{"compound": "HfZrO4", "space_group": "Cmmm", "system": "As on O's site, on the 4g site with 1 Hf + 2 Zr neighbours at a mean 2.10 Å", "method": "DD-RSH-CAM", "remark": "an unsure finite-size correction; the carriers may be the host's own; a charge may not be stable; this method missed its lab check", "(7+/5+) charge transition level above the VBM [eV]": 1.21, "(7+/5+) charge transition level below the CBM [eV]": 5.31}
{"compound": "rutile titanium(IV) oxide", "space_group": "P42/mnm, #136", "system": "Pd_Ti defect, spin magnetic moments of 1 and 0 μB in charge states +1 and 0, respectively", "method": "HSE06", "remark": "the same atoms are lower as another defect; depends on the cell's size; the host itself traps this carrier about as well", "(1+/0) charge transition level above the VBM [eV]": 0.37, "(1+/0) charge transition level below the CBM [eV]": 3.05}
{"compound": "hexagonal germanium oxide", "system": "Pd_Ge defect", "method": "r2SCAN with HSE06 band edges", "remark": "less sure for a partly filled d or f shell; the host's gap may be too narrow", "(1+/0) charge transition level above the VBM [eV]": 1.66, "(1+/0) charge transition level below the CBM [eV]": 3.83, "(0/1-) charge transition level above the VBM [eV]": 3.17, "(0/1-) charge transition level below the CBM [eV]": 2.31, "(1-/2-) charge transition level above the VBM [eV]": 4.82, "(1-/2-) charge transition level below the CBM [eV]": 0.66}
{"compound": "ZnMgSe2", "space_group": "P-4m2, #115", "system": "Nb_Zn defect, chemically ordered alloy", "method": "r2SCAN+rVV10 with HSE06 band edges", "remark": "less sure for a partly filled d or f shell; the host's gap may be too narrow", "(2+/1+) charge transition level above the VBM [eV]": 0.81, "(2+/1+) charge transition level below the CBM [eV]": 2.13, "(1+/0) charge transition level above the VBM [eV]": 2.48, "(1+/0) charge transition level below the CBM [eV]": 0.47}
{"compound": "Ga on In's site beside a vacancy of Se in free-standing monolayer InSe", "method": "HSE06", "remark": "a charge is only barely stable; such values missed their lab check", "(0/1-) charge transition level above the VBM [eV]": 2.18, "(0/1-) charge transition level below the CBM [eV]": 0.09, "absolute (0/-1) transition level (vacuum level = 0) [eV]": -4.25, "(1-/2-) charge transition level above the VBM [eV]": 2.77, "(1-/2-) charge transition level below the CBM [eV]": -0.51, "absolute (-1/-2) transition level (vacuum level = 0) [eV]": -3.66}
{"compound": "theta-aluminium oxide", "space_group": "C2/m, #12", "system": "F_O defect, O site, CN = 3 (Al), d_avg = 1.79 Å, M = 0 μB (q = +1), 1 μB (q = 0), metastable at q = +1", "method": "HISS", "remark": "one charge is never the lowest (negative U); this method missed its lab check", "(1+/0) charge transition level above the VBM [eV]": 6.76, "(1+/0) charge transition level below the CBM [eV]": 1.08}
{"compound": "zinc-blende GaAs", "space_group": "F-43m", "system": "Si on As's site next to a vacancy of Ga, net spin 0 μB at charge 0 and 1 μB at charge -1", "method": "r2SCAN", "remark": "it has rearranged away from the named sites; the same atoms are lower as another defect; one charge is never the lowest (negative U); this method missed its lab check", "(0/1-) charge transition level above the VBM [eV]": 0.26, "(0/1-) charge transition level below the CBM [eV]": 0.70}
{"compound": "cubic BAs", "space_group": "F-43m", "system": "Ge on B's site, net spin 0 μB at charge +1 and 1 μB at charge 0", "method": "DD-r2SCAN", "(1+/0) charge transition level above the VBM [eV]": 1.80, "(1+/0) charge transition level below the CBM [eV]": 0.08}